Computed values

CaZn2Si2 (C2/m, No. 12), (10-1) face by r²SCAN+rVV10 -> surface energy 0.9 J/m²
Hf2GaC (P6_3/mmc, No. 194), (10-11) face by r2SCAN meta-GGA -> surface energy 2.2 J/m²